DFT results

Q: What does r2SCAN meta-GGA give for Si [Fd-3m] (in biaxial tension in (110), equal strains in the plane, free along its normal)?
A: The volumetric strain under a biaxial strain of 0.8% is 1.2 %, the volumetric strain under a biaxial strain of 2% is 3.1 %, the volumetric strain under a biaxial strain of 4% is 6.5 %, the volumetric strain under a biaxial strain of 6% is 10.1 %, the volumetric strain under a biaxial strain of 8% is 13.8 % and the volumetric strain under a biaxial strain of 10% is 17.7 %.